Crystal	System	Theory	Remark	Reaction energy of the ligand's uptake [eV]
β-Ga2O3(010) slab with a fluorinated surface holding 11.6 F per nm²	reaction GaI2* + F* + HI(g) → GaI3* + HF(g) at a top Ga atom (originally bonded to 3 F and 2 O), A = 1.37 nm² per surface cell	ωB97M-V//r2SCAN+rVV10	not checked against measurements; a state may be metastable; the surface is metastable, as it has a lower form	-0.07
bare anatase TiO2(101)	reaction Ti* + Hhfac(g) → Ti(hfac)* + H* (on O) at a top Ti atom (originally bonded to 5 O), 1.55 nm² cell	RPBE//r2SCAN+rVV10	not checked against measurements	0.14